Simulation summary

DFT-r2SCAN run on Ba2Pd2Sn (space group Immm, #71), treated as non-magnetic finished: density = 7.15 g/cm³, cohesive energy = 3.80 eV/atom, states at Fermi level = 0.547 per eV per atom
DFT-HSE06 run on BiCuMg30O32 (space group P4/mmm, #123) finished: density = 4.08 g/cm³, energy above competing phases = 66 meV/atom
DFT-r2SCAN run on LaAu (space group Cmcm) finished: density = 10.06 g/cm³, energy above competing phases = -78 meV/atom, cohesive energy = 4.58 eV/atom, states at Fermi level = 0.63 per eV per atom
DFT-r2SCAN run on Mg4ZnSe5 (space group P2_1, #4) finished: density = 3.62 g/cm³, energy above competing phases = 8 meV/atom, cohesive energy = 3.44 eV/atom